Computed values

## amorphous InGaZnO4 of low density (5.53 g/cm³), Ga atom (with a share of the trapped electrons; neighbours O at 1.87, 1.92 and 1.93 Å; nearest metal Zn at 2.34 Å; 3.14 Å from the defect) at interstitial H (charge -1; as a hydroxyl; nearest metals In at 2.5 Å, Ga at 2.6 Å, In at 2.8 Å, In at 2.8 Å and Zn at 2.9 Å)
DFT (r2SCAN) results
remark: not checked against measurements; a learned potential made the glass; it may ionize in a larger cell; metals trap two of the electrons, and in HSE06 such forms are almost never as stable as charge +1; without the cell's charged background, about 0.2 eV higher per unit of positive charge; with the core hole its sign may differ
Ga 1s binding energy shift in the initial-state approximation, relative to the Ga mean in the pristine film: -0.23 eV
change in the atom's initial-state Ga 1s binding energy on introducing the defect: -0.40 eV